| crystal | symmetry | case | functional | remark | result |
|---|---|---|---|---|---|
| wurtzite CdSe | P6$_3$mc, No. 186 | Cd-site Ir | r2SCAN+rVV10 | this charge state isn't settled | net atomic charge of Ir from Bader analysis, defect charge state +1 0.31 e |
| Ir(CH$_2$CHCH$_2$)$_3$* → Ir(CH$_2$CHCH$_2$)$_2$(CH$_2$CCH$_2$)* + H* on Ir(111) already carrying 3.1 × 10¹⁴ CH$_2$CHCH$_2$/cm² | - | 1.61 nm² cell | optB88-vdW//rev-vdW-DF2 | the same calculation in rev-vdW-DF2 missed its lab check on clean surfaces' barriers; any barrier to entering the layer is left out | E$_{TS}$ − E(gas-phase reactant) -0.17 eV |
| zinc-blende AlP | F-43m | Mn on Al's site | DD-RSH-CAM | this method missed its lab check on levels | full width at half maximum of the emission band at room temperature for electron capture at charge 0 0.25 eV |
| V_O near the orthorhombic HfO$_2$(100)/amorphous SiO$_2$ interface | - | 5.0 Å into the amorphous SiO2 from interface 1, total charge 0, reaction: Si-Si + a free H atom → Si• + H-Si, or a bridge of H | HISS | one path at one site in one model; an end point may not be fully relaxed; may include a change elsewhere in the stack; not checked against measurements | initial-state energy relative to the neutral site and a free H atom 0.03 eV |
| Sb$_2$Te$_3$ | - | Sb primary knock-on atom (PKA), tetradymite structure, bonded to 6 Te, 140-atom cell at 0 K, at r2SCAN+rVV10's lattice, kicked about 3° off [11-20], 43° from pointing at a bonded neighbour, on a line that passes 0.2 Å from the Sb atom 4.3 Å ahead, one trajectory after a recoil of 7.57 eV | r2SCAN molecular dynamics | - | number of displaced atoms remaining (interstitial, off-site or antisite) 2; number of replacement atoms (excluding antisites) 0.00; final displacement of the primary knock-on atom 2.6 angstrom |
| hydroxylated α-cristobalite SiO$_2$(101) (single silanols, 4.9 OH/nm²) | - | surface O atom (bonded to Si, and to Mo of the adsorbate; 0.4 Å below the adsorbate-free surface's top heavy atom) beside the adsorbed product of the step O-Mo(NtBu)2(NMe2)* + H2S → O-Mo(NtBu)2(SH)* + HNMe2 (earlier: Mo(NtBu)2(NMe2)2 binds at O-H and loses NMe2 as HNMe2), coverage 0.61 per nm² | r2SCAN ΔSCF on r2SCAN+rVV10 geometries | its lab check passed, but had no case like this; the product may have lower forms | O 1s binding energy (referenced to the vacuum level of the adsorbate-free surface, calibrated to one measured line) 536.76 eV; XPS chemical shift of O 1s from the substrate component -1.21 eV; initial-state component of the O 1s binding energy shift with respect to the substrate line -0.21 eV; relaxation contribution to the O 1s chemical shift with respect to the substrate peak -1.00 eV |
| otherwise clean Ge(001)-2×1 | - | reaction GeCl3* → GeCl2* + Cl* (decomposition of an adsorbed fragment; the group's Cl moves to a surface Ge atom that is two bonds from its site, and its Ge atom bonds to a surface Ge atom that is two bonds from its site) at the two atoms of one dimer (Ge-GeCl3 and Ge-Cl), 2.56 nm² cell | r2SCAN+rVV10 | not checked against measurements | energy of reaction to the product, lowest-energy site found -0.49 eV |
| 3C-SiC(001)-2x1, H-covered except at the site | - | reaction C2H4(g) → C2H4* (addition to dangling bonds; one C atom bonds to each site) at the two atoms of one dimer (bare Si and bare Si), 1.52 nm² cell | r2SCAN+rVV10 | this method missed its lab check on barriers; a spin crossing wasn't calculated; no saddle was found; the barrier from the intact adsorbed state is unknown | E$_{act}$, measured from the start of the reaction coordinate 0.00 eV |
| amorphous InZnO_x (In/Zn = 1/1) | - | O atom (neighbours Zn at 1.92 Å (which has 4 O), In at 2.10 Å (5 O), In at 2.25 Å (7 O)), defect-free, quenched sample 7 | HSE06 ΔSCF on r2SCAN geometries | not checked against measurements; a learned potential made the glass | E$_B$(O 1s) − ⟨E$_B$(O 1s, defect-free film)⟩ -0.29 eV |
| SiH$_3$N(CH$_3$)$_2$* → N(CH$_3$)$_2$* + SiH$_3$* on the Co/Si-terminated CoSi(100) surface with 0.6 iPr-dad nm⁻² preadsorbed | - | 1.56 nm² cell, iPr-dad: 1,4-diisopropyl-1,4-diazabutadiene | optB88-vdW//rev-vdW-DF2 | the same calculation in rev-vdW-DF2 missed its lab check on clean surfaces' barriers; only an estimate, as no saddle converged; the clean surface's cell may differ in width | change in transition-state energy from the clean surface, with both energies relative to the gas 0.03 eV |
| Al adatom on a freestanding SnO monolayer | - | - | r2SCAN+rVV10 | the same atoms are lower as another defect; such values missed their lab check | acceptor ionization energy (0/-) 2.50 eV; (0/-) thermodynamic transition level below the conduction band edge 0.92 eV; vacuum-aligned ε(0/-1) -3.36 eV |
| zinc blende ZnS | F$\bar{4}$3m, No. 216 | Zn-site Au, net spin 2 μB at charge +1 and 1 μB at charge 0 | HISS | such barriers missed their lab check, and real ones can be far lower | Marcus barrier for valence-band hole capture by the 0 charge state 0.00 eV |
| amorphous In-Ga oxide (In:Ga = 1:1) | - | In atom (with a share of the trapped electrons; neighbours O at 2.08, 2.10, 2.12 and 2.19 Å; nearest metal In at 3.00 Å; 1.97 Å from the defect) at an O vacancy (charge 0; the missing O was bonded to 3 In and 1 Ga; nearest metals In at 1.6 Å, In at 2.0 Å, Ga at 2.4 Å, In at 2.4 Å and In at 3.7 Å) | r²SCAN | a learned potential made the glass | increase in s-electron count within the atomic sphere relative to the same atom without the defect 0.04 |
| aqueous oxidation of the Si-Si bond of SiH3-SiH3 (a cluster model of silicon) by H2O2 with HCl | - | 3 further explicit waters, etchant at 1 mol/L, its parts already together, an alternative to the lowest path found, one-step oxidation | DLPNO-CCSD(T)/CBS//B3LYP-D4 plus ωB97M-V/SMD solvation | this method missed its lab check | largest free energy barrier at 25 °C measured from the reactants or any preceding minimum 134.0 kJ mol⁻¹ |
| first transition state in the aqueous oxidation of the Si-Si bond of Si(OH)3-SiH2CH3 (a cluster model of carbon-doped silicon) by peracetic acid | - | 3 further explicit waters, etchant at 1 mol/L, multistep oxidation; at this point: Si-O forms and H transfer | ωB97M-V/SMD//B3LYP-D4 | - | Wiberg index of the scissile Si–Si bond to the leaving group 0.89; charge of the central Si in Knizia's intrinsic atomic orbital scheme 1.48 e; intrinsic atomic orbital (IAO) charge of the departing silicon 0.55 e; Si-O Wiberg bond order (forming bond) 0.26 |
| amorphous InGaO_x (In/Ga = 1/2) | - | H atom (neighbours In at 1.84 Å (which has 4 O), In at 2.05 Å (5 O), Ga at 2.19 Å (3 O); nearest O at 2.64 and 2.72 Å) at an O vacancy holding one H (charge 0; as H on metal; the missing O was bonded to 2 In and 2 Ga; nearest metals Ga at 1.8 Å, In at 2.0 Å, In at 2.3 Å, Ga at 2.5 Å and Ga at 3.7 Å) | LAK on r2SCAN geometries | not checked against measurements; a learned potential made the glass; it may ionize in a larger cell; this form is never the stable one in HSE06 | isotropic part of the ¹H hyperfine tensor 66.1 MHz; principal value of A(¹H) with the smallest magnitude 57.6 MHz; principal hyperfine parameter A$_{ii}$ of ¹H (second largest in magnitude) 58.9 MHz; ¹H A-tensor principal value (largest by absolute value) 81.6 MHz |
| In-Ga-Zn oxide (amorphous, 4:1:1 metal atomic ratio) | - | O atom (bonded to 4 In; 2.77 Å from the defect) at interstitial H (charge -1; as a hydroxyl; nearest metals In at 2.5 Å, In at 2.7 Å, In at 2.8 Å, In at 3.2 Å and In at 3.3 Å) | r²SCAN | not checked against measurements; a learned potential made the glass; metals trap two of the electrons, and in HSE06 such forms are almost never as stable as charge +1; includes a lasting rearrangement of the glass; without the cell's charged background, about 0.2 eV higher per unit of positive charge; with the core hole its sign may differ | ΔE$_B$(O 1s, initial state) with respect to the pristine-film O average 0.14 eV; change in the atom's initial-state O 1s binding energy on introducing the defect -0.17 eV |
| Al-terminated RuAl(100) with subsurface interstitial O | - | the most weakly bound atom of an adsorbed layer of 5.6 O atoms/nm² (4 per cell), with the others left on the surface, most stable site up to 2.15 Å deep | BEEF-vdW on rescaled rev-vdW-DF2 geometries | the same calculation in rev-vdW-DF2 missed its lab check on pure metals; metastable, as a structure with another adatom moved lies lower | energy relative to adsorbed O 3.01 eV |
| a bilayer of SnSSe (S-Sn-Se from the bottom) on SnSSe (Se-Sn-S from the bottom) midway between AcB CbA and AcB AcB stacking | - | sites lettered from the bottom, anions in capitals | HSE06-D3(BJ) on r2SCAN+rVV10 geometries | not checked against measurements; sensitive to the layer spacing, which this method didn't relax | relative stacking energy, referenced to AcB CbA 15.67 meV per unit cell |
| orthorhombic hafnium oxide (HfO$_2$) | Pca2$_1$, No. 29 | O-site N paired with Hf-site Sc, charge +3, spin 1/2, on the O site with 3 Hf at a mean 2.10 Å, about C1 symmetry, nucleus: N with 2 O at 1.34 to 1.35 Å, 1 Sc at 2.29 Å and 1 Hf at 2.30 Å, part of the defect and with the most spin | r2SCAN on HSE06 geometries | the electron may be partly the host's own | ¹⁴N nuclear quadrupole coupling constant 4.68 MHz; N↑ − N↓ in the atom's Voronoi cell 0.549 electrons |
| magnesium oxide (MgO) | - | Mg-site Li paired with Mg-site Na, charge 0, spin 1, about C2v symmetry, nucleus: Mg with 6 O at 2.02 to 2.14 Å, 2.14 Å from the atom with the most spin, mean of 2 alike | r2SCAN on HSE06 geometries | HSE06, which gave the structure, may spread the hole too far; the isotropic part lacks core polarization | isotropic hyperfine constant a(²⁵Mg) 2.01 MHz; anisotropic ²⁵Mg hyperfine coupling constant b (A∥ = a + 2b) -0.27 MHz |
| monoclinic ZrO2 | P21/c | Ga on Zr's site next to N on O's site, charge +3, spin 1/2, on the O site with 3 Zr at a mean 2.09 Å, about C1 symmetry, nucleus: Zr with 7 O at 2.03 to 2.43 Å, 3.44 Å from the atom with the most spin | HSE | - | ⁹¹Zr nuclear quadrupole coupling constant (NQCC) -44.3 MHz; quadrupolar asymmetry parameter η$_Q$ 0.50; N↑ − N↓ in the atom's Voronoi cell 0.005 electrons; atomic s spin population ρ$_s$ (PAW sphere) 0.001 electrons; net p-electron spin within the atom's projector augmented-wave sphere 0.001 electrons; d contribution to the site's PAW-sphere spin magnetisation 0.002 electrons |
| near-interface H interstitial in Si$_3$N$_4$/Si(111) | - | 5.8 Å into the Si from interface 1, bonded to 2 Si at charge +1, bonded to 1 Si at charge -1, Fermi level at the VBM of Si, against H2 molecules | r²SCAN | one site in one model; not checked against measurements | ΔH$_f$ (q = +1) 0.93 eV; ΔH$_f$ (q = 0) 1.52 eV; ΔH$_f$ (q = -1) 2.14 eV |
| hafnium zirconium oxide (HfZrO$_4$) | Pc, No. 7 | O-site S, polar orthorhombic phase, Hf and Zr in alternate (001) planes, charge -1, spin 1/2, on the O site with 1 Hf and 2 Zr at a mean 2.11 Å, about C1 symmetry, nucleus: O with 2 Zr at 2.01 to 2.28 Å and 1 Hf at 2.07 Å, 2.28 Å from the atom with the most spin | r2SCAN on HSE06 geometries | in a test radical the isotropic part was over 25% off the all-electron value | ¹⁷O isotropic hyperfine coupling constant -7.67 MHz; ¹⁷O anisotropic HFCC A$_{aniso}$ (A∥ = A$_{iso}$ + 2A_aniso) -1.95 MHz |
| amorphous InZnO_x (In/Zn = 5/1) | - | In atom (with a share of the trapped electrons; neighbours O at 2.09, 2.22, 2.25, 2.37 and 2.40 Å; nearest metal In at 2.89 Å; 3.95 Å from the defect) at interstitial H (charge -1; as a hydroxyl; nearest metals In at 2.5 Å, In at 2.5 Å, In at 2.6 Å, In at 2.9 Å and In at 2.9 Å) | LAK ΔSCF on r2SCAN geometries | not checked against measurements; a learned potential made the glass; the structure isn't a minimum in HSE06; it may ionize in a larger cell; metals trap two of the electrons, and in HSE06 such forms are almost never as stable as charge +1; includes a lasting rearrangement of the glass; without the cell's charged background, about 0.2 eV higher per unit of positive charge | E$_B$(In 3d) − ⟨E$_B$(In 3d, defect-free film)⟩ -0.54 eV |
| B1 PbSe | - | Se-site H, with the pure elements as reservoirs | HSE | not checked against measurements | formation energy (E$_F$ = E$_g$/2) 2.20 eV; preferred defect charge q with the electron chemical potential at mid-gap 1 e; charge-state +1 formation energy (E$_F$ at the VB maximum) 1.84 eV |
| loss of one H atom from adsorbed (CH₃)₂NNH₂ to the Ru(0001) surface, leaving CH₃N(CH₂)NH₂* and H*, at a CH₂CHCH₂ precoverage of 2.9 per nm² | - | 1.02 nm² cell | harmonic transition-state theory on rev-vdW-DF2 | this method missed its lab check on clean surfaces' barriers; may be too fast, as any rise to the separated fragments isn't counted | decadic logarithm of the forward rate coefficient in s⁻¹ at 200 °C 7.6; decadic logarithm of the forward rate coefficient in s⁻¹ at 300 °C 8.5; decadic logarithm of the forward rate coefficient in s⁻¹ at 400 °C 9.1 |
| alpha-quartz GeO2 | P3121 | Y on Ge's site, net spin 1 μB at charge 0 and 0 μB at charge -1 | r²SCAN | the same atoms are lower as another defect; this method missed its lab check | acceptor ionization energy (0/-) 0.98 eV; (0/-) thermodynamic transition level below the conduction band edge 3.24 eV |
| gallium antimonide (GaSb) | - | Sb-site Si paired with a vacant Sb site, charge +2, atom: Ga with 1 Si at 2.39 Å and 2 Sb at 2.64 Å, 2.4 Å from the defect | PBEsol ΔSCF on r2SCAN geometries | such values missed their lab check, which had only other elements; one k-point can split like atoms by about 0.3 eV; less sure, as charge may have moved towards the hole | E$_B$(Ga 2p) − E$_B$(Ga 2p, perfect crystal) 0.42 eV |
| CoSi2 | Fm-3m | randomly placed Al atoms on Si sites, 12.1 per 100 lattice sites, or 18% of the Si sites | GGA-PBEsol | - | density of states at the Fermi level 0.49 states/(eV atom) |
| aqueous cleavage of the Si-N bond of SiCl(OH)2-NHSiH3 (a cluster model of nitride with leftover Cl) by H3PO4 with H3O⁺ | - | 3 further explicit waters, etchant at 1 mol/L, its parts already together, associative path | r2SCAN-D4/SMD//B3LYP-D4 | this method missed its lab check; the change with temperature is unreliable; ωB97M-V's Si-N barriers are far below those from measured etch rates | decadic logarithm of the Eyring–Polanyi rate per bond in s⁻¹ at 80 °C with the pre-formed etchant complex at 1 mol dm⁻³ 5.5; decadic logarithm of the Eyring–Polanyi rate per bond in s⁻¹ at 160 °C with the pre-formed etchant complex at 1 mol dm⁻³ 4.8 |
| zinc oxide (ZnO) | - | Zn-site Mn, charge 0, spin 5/2, about C3v symmetry, nucleus: Zn with 4 O at 1.97 to 1.98 Å, 3.22 Å from the atom with the most spin, mean of 3 alike | PBEsol on HSE06 geometries | the isotropic part lacks core polarization | isotropic hyperfine coupling constant of ⁶⁷Zn 1.05 MHz; b(⁶⁷Zn) (hyperfine convention A∥ = a + 2b) 0.13 MHz |